Calculated properties

1. Cu2O (Pn-3m), As on O's site: r²SCAN distance from the As atom to its nearest neighbour, Cu (charge 0) 2.23 Å, displacement of the As atom from the lattice site (charge 0) 1.15 Å, distance from the As atom to its nearest neighbour, Cu (charge -1) 2.20 Å, displacement of the As atom from the lattice site (charge -1) 0.38 Å